Mode I cleavage on (111) in Au (Fm-3m, cubic) (split where the atomic layer spacing is 2.38 Å) was studied in RPBE on rescaled r²SCAN geometries (remark: not checked against measurements), where its Griffith work of fracture after relaxation in a 1×1 in-plane cell (both fracture surfaces together) equals 1.045 J/m2, its unrelaxed work of separation (both surfaces combined) equals 1.053 J/m2 and its ideal cleavage strength (rigid separation, estimated at the opening where the r2SCAN stress peaks) equals 9.60 GPa.
Within rev-vdW-DF2 with spin-orbit coupling, a 5-layer stack of MoS2 in AbA CaC BcB CaC AcA stacking (sites lettered from the bottom, anions in capitals) (remark: not checked against measurements) is found to have an E_CBM(0.56 Γ→K) − E_vac (top side) of -4.623 eV, a wavefunction weight on layer 1 from the bottom at the conduction band edge Ec of 5 %, a wavefunction weight on layer 2 from the bottom at the conduction band edge Ec of 21 %, a wavefunction weight on layer 3 from the bottom at the conduction band edge Ec of 42 %, a wavefunction weight on layer 4 from the bottom at the conduction band edge Ec of 25 % and a wavefunction weight on layer 5 from the bottom at the conduction band edge Ec of 7 %.
anatase TiO2 co-doped with 1 Ga and 1 P on Ti sites per 8 formula units (stress-free P1 structure, lowest-energy arrangement identified) was studied in r²SCAN+rVV10 (remark: not checked against measurements), where its largest deviation of O from its ideal lattice site equals 0.69 Å.
The W_In defect in InGaZnO4 (P2/m, monoclinic) (Ga and Zn ordered in rows, charge +3, on the In site with 6 O at 2.15 to 2.21 Å, atom: W with 6 O at 1.87 to 2.04 Å, part of the defect) was studied in DFT (r2SCAN), where its W Bader charge q (ground state) equals 3.07 e.